Calculated properties

rev-vdW-DF2 gives Ta3Te4 (P63/m) a volume per atom of 25.7 Å³/atom. r²SCAN gives hexagonal BaCo2Al9 (P6/mmm) a line resistivity at 8 nm linewidth and 300 K (square cross-section, r2SCAN) of 24.8 μΩ-cm. r²SCAN predicts that orthorhombic Cu5Te4 (Pmm2) has a degree of current spin polarization (negative when minority-spin dominated) of 0.00 %, a minimum plasma energy ħω_p over all directions of 2.49 eV, a maximum directional plasma frequency ωp,max of 4.61 eV, a resistivity–MFP product of 18.0 10⁻¹⁶ Ω m², a ρλ along the best axis of 13.0 10⁻¹⁶ Ω m² and a resistivity scaling figure of merit ρ0 × λ (worst axis) of 42.2 10⁻¹⁶ Ω m². HSE predicts that SnGe3B12 (Ima2) has a ΔEf of 0.04 eV/atom. HSE06+D3 predicts that zinc-blende GaP (F-43m) (temperature: 300) has a κL along c at 300 K (HSE06, phonon BTE) of 127.25 W/m-K. Experimentally, it has a thermal conductivity of 110 W/(m K) (zincblende, 298 K). HSE predicts that Rb3LiAg2Si3Te9 (P213) has a theoretical electronic band gap of 2.20 eV. r²SCAN predicts that cubic Mg3Sn (Pm-3m) has a B0 of 48 GPa. r²SCAN predicts that orthorhombic MgSnAsP (I212121) has a mass per unit volume of 3.93 g/cm^3, an energy relative to the most stable decomposition products of 3 meV/atom and an atomization energy per atom of 3.22 eV/atom. r²SCAN gives tetragonal Li4AgAuSb2 (P-4m2) a ΔEf of -0.54 eV/atom. r²SCAN gives monoclinic Hf2Ni4Cu (C2/m) a B0 of 176 GPa. GGA-PBEsol predicts that the monoclinic Cr3TcB8 (100) surface (Pm) (spin-unpolarized) has a surface energy σ of 3.05 J/m2. r²SCAN predicts that rhombohedral Sr2Ni5Ge3 (R-3m) has a magnetic moment per atom of 0.00 Bohr magnetons per atom.